Simulation summary

Formula & Space group & Method & Result \\
\hline
CaCu5-type Ni5La & - & r²SCAN & ratio of the second-largest to the largest principal plasma energy 0.82; solar absorptivity of a planar surface 37 %; daylight transmittance at a film thickness of 10 nm 20 %; localized surface plasmon resonance quality factor −ε_1/ε_2 at 250 nm 0.23; reflectance at 250 nm 43 %; polarization contrast in reflectance at 250 nm 4 points \\
Sc4GeTe3 & P2/c & r²SCAN & ratio of the second-largest to the largest principal plasma energy 0.77; solar absorptivity of a planar surface 62 %; daylight transmittance at a film thickness of 10 nm 39 %; localized surface plasmon resonance quality factor −ε_1/ε_2 at 633 nm 0.00; reflectance at 633 nm 37 %; polarization contrast in reflectance at 633 nm 3 points \\